Ta2TiB4 [Immm] / DFT (r2SCAN) / net spin moment: 0.00 μB/atom
Be2PtRh [Fm-3m] / DFT (r2SCAN) / net spin moment: 0.00 μB/atom
Pt8Ni [I4/mmm] / DFT (r2SCAN) / net spin moment: 0.32 μB/atom
In2BeSe4 [I-42m] / DFT (r2SCAN) / net spin moment: 0.00 μB/atom
GaLa3O6 [Cmc21] / hybrid DFT (HSE06) / net spin moment: 0.00 μB/atom
InMgLi [P63/mmc] / DFT (r2SCAN) / net spin moment: 0.00 μB/atom
ZnTiZrN [P63mc] / DFT (r2SCAN) / net spin moment: 0.00 μB/atom
SnPt7Pd8F48 [R-3] / r2SCAN0 (remark: the magnetic order is undecided) / net spin moment: 0.25 μB/atom
W8SrBa7O32 [I-4] / B3LYP / net spin moment: 0.00 μB/atom
Sc5As3 [Pnma] / r2SCAN+rVV10 / net spin moment: 0.00 μB/atom
Nb2Te [P4/nmm] / r2SCAN+rVV10 / net spin moment: 0.00 μB/atom
CrGaSbO6 [P42nm] / r2SCAN+U (remark: the magnetic order is undecided) / net spin moment: 0.00 μB/atom
Ga4HgSb4Te [Imm2] / r2SCAN+rVV10 / net spin moment: 0.00 μB/atom
Cr2B [I4/mcm] / DFT (PBEsol) / net spin moment: 0.00 μB/atom
GaCd2CuTe4 [I-42m] / HSE06+D3 / net spin moment: 0.00 μB/atom
Pd6La2B [R-3m] / DFT (r2SCAN) / net spin moment: 0.00 μB/atom